triclinic Al₂BiBrP₂S₁₂Sn₃ in No. 1 was studied in r²SCAN+rVV10, where its ΔEf equals -0.6 eV/atom.
Within DFT (r2SCAN), MgSnP2 in P41212 is found to have a ΔEf of -0.4 eV/atom.
Within r²SCAN+U, triclinic BiLu₇Mo₄O₂₄ in No. 1 is found to have a ΔEf of -2.9 eV/atom.
orthorhombic IrMn₇O₁₆ in No. 65 was studied in r²SCAN+U, where its ΔEf equals -1.7 eV/atom.
ZnGaGeN3 in P21 was studied in DFT (r2SCAN), where its ΔEf equals -0.4 eV/atom.
Within DFT (r2SCAN), monoclinic KS₂Sb in No. 15 is found to have a ΔEf of -0.9 eV/atom.
Within DFT (r2SCAN), trigonal Ni₄O₉Ta₂ in No. 165 is found to have a ΔEf of -2.1 eV/atom.
Within rev-vdW-DF2, α-F₃N in No. 62 is found to have a ΔEf of -0.5 eV/atom.